Calculated properties

compound & symmetry & functional & result \\
\hline
marcasite-type osmium ditelluride & - & DFT-r2SCAN & average net Bader charge per Os atom -0.18 e; average net Bader charge per Te atom 0.09 e \\
EuCdP2O7 & P-1 & DFT-r2SCAN & average net Bader charge per Eu atom 1.72 e; average net Bader charge per Cd atom 1.42 e; average net Bader charge per P atom 3.86 e; average net Bader charge per O atom -1.55 e \\
Ni2PtAl & I-4m2 & DFT-r2SCAN & average net Bader charge per Ni atom -0.15 e; average net Bader charge per Pt atom -1.79 e; average net Bader charge per Al atom 2.09 e \\
Al8Ta6O27F & P1 & DFT-r2SCAN & average net Bader charge per Al atom 2.60 e; average net Bader charge per Ta atom 3.07 e; average net Bader charge per O atom -1.42 e; average net Bader charge per F atom -0.93 e \\
ZnGa3Al4 & Imm2 & DFT-r2SCAN & average net Bader charge per Zn atom -0.69 e; average net Bader charge per Ga atom -0.61 e; average net Bader charge per Al atom 0.63 e \\
MgZrIrPt & I-4m2 & DFT-r2SCAN & average net Bader charge per Mg atom 1.61 e; average net Bader charge per Zr atom 1.79 e; average net Bader charge per Ir atom -1.72 e; average net Bader charge per Pt atom -1.67 e \\
TlLa2NpO8 & P2/m & DFT-r2SCAN & average net Bader charge per Tl atom 1.57 e; average net Bader charge per La atom 2.21 e; average net Bader charge per Np atom 2.90 e; average net Bader charge per O atom -1.11 e \\
ZnIn & P63/mmc & DFT-r2SCAN & average net Bader charge per Zn atom -0.16 e; average net Bader charge per In atom 0.16 e \\
NbW2MoB4 & Amm2 & DFT-r2SCAN & average net Bader charge per Nb atom 1.26 e; average net Bader charge per W atom 0.71 e; average net Bader charge per Mo atom 0.72 e; average net Bader charge per B atom -0.85 e \\
Pd5AuTe & P4/mmm & DFT-r2SCAN & average net Bader charge per Pd atom -0.05 e; average net Bader charge per Au atom -0.19 e; average net Bader charge per Te atom 0.43 e \\
Sc6Co2Pd & Immm & DFT-r2SCAN & average net Bader charge per Sc atom 1.15 e; average net Bader charge per Co atom -2.11 e; average net Bader charge per Pd atom -2.67 e \\
Sr2RuIrO6 & R-3 & DFT-r2SCAN & average net Bader charge per Sr atom 1.63 e; average net Bader charge per Ru atom 1.94 e; average net Bader charge per Ir atom 1.66 e; average net Bader charge per O atom -1.14 e \\
Dy4RhIn & F-43m & DFT-r2SCAN & average net Bader charge per Dy atom 0.99 e; average net Bader charge per Rh atom -2.42 e; average net Bader charge per In atom -1.50 e \\
MgNbIrZn & F-43m & DFT-r2SCAN & average net Bader charge per Mg atom 1.57 e; average net Bader charge per Nb atom 0.86 e; average net Bader charge per Ir atom -2.25 e; average net Bader charge per Zn atom -0.17 e \\
Cs4AgBi & C2/c & DFT-r2SCAN & average net Bader charge per Cs atom 0.64 e; average net Bader charge per Ag atom -0.74 e; average net Bader charge per Bi atom -1.83 e \\
NbNi6Ga & P4/mmm & DFT-r2SCAN & average net Bader charge per Nb atom 1.29 e; average net Bader charge per Ni atom -0.29 e; average net Bader charge per Ga atom 0.43 e \\
Sb4As3Se & Pm & r2SCAN+rVV10 & average net Bader charge per Sb atom 0.50 e; average net Bader charge per As atom -0.47 e; average net Bader charge per Se atom -0.60 e \\
TlCdPS4 & P21/m & r2SCAN+rVV10 & average net Bader charge per Tl atom 0.70 e; average net Bader charge per Cd atom 1.06 e; average net Bader charge per P atom 1.56 e; average net Bader charge per S atom -0.83 e \\
BaGa4Al3 & P4/mmm & DFT-r2SCAN & average net Bader charge per Ba atom 1.20 e; average net Bader charge per Ga atom -0.81 e; average net Bader charge per Al atom 0.68 e \\
Sc3PdPt2 & P4/mmm & DFT-r2SCAN & average net Bader charge per Sc atom 1.66 e; average net Bader charge per Pd atom -1.49 e; average net Bader charge per Pt atom -1.74 e \\
K4CoIr3S8 & R-3m & DFT-r2SCAN & average net Bader charge per K atom 0.79 e; average net Bader charge per Co atom 0.82 e; average net Bader charge per Ir atom 0.56 e; average net Bader charge per S atom -0.71 e \\
RbCuBr2F & P21/m & r2SCAN+U+rVV10 & average net Bader charge per Rb atom 0.87 e; average net Bader charge per Cu atom 1.01 e; average net Bader charge per Br atom -0.56 e; average net Bader charge per F atom -0.77 e \\
NiRh3Ir12 & P4/mmm & DFT-r2SCAN & average net Bader charge per Ni atom 0.42 e; average net Bader charge per Rh atom 0.17 e; average net Bader charge per Ir atom -0.08 e \\
Y3PdSi3 & C2/m & DFT-r2SCAN & average net Bader charge per Y atom 1.58 e; average net Bader charge per Pd atom -1.08 e; average net Bader charge per Si atom -1.22 e \\